Task: estimate the rev-vdW-DF2 result for AlH(Me-amd) on Rh(111) (Me-amd: N,N'-dimethylacetamidinate).
Answer: d_min(Al–Rh), adsorbate Al to surface Rh 2.43 Å, d_min(H–Rh), adsorbate H to surface Rh 1.62 Å, d(Al–N) in the adsorbate 1.93 Å, max. C-N bond length (adsorbate) 1.45 Å, d(Al–C) in the adsorbate 2.34 Å and C–C bond distance in the adsorbate 1.49 Å

Task: estimate the rev-vdW-DF2 result for AlH3(N(CH3)3) adsorbate on the Al/Rh-terminated (110) surface of RhAl.
Answer: d_min(Al–Rh), adsorbate Al to surface Rh 2.52 Å, nearest-neighbor distance from adsorbate Al to surface Al 2.89 Å, d_min(H–Rh), adsorbate H to surface Rh 1.66 Å, d(Al–N) in the adsorbate 2.08 Å, d(C–N) in the adsorbate 1.49 Å and max. Al-H bond length (adsorbate) 1.94 Å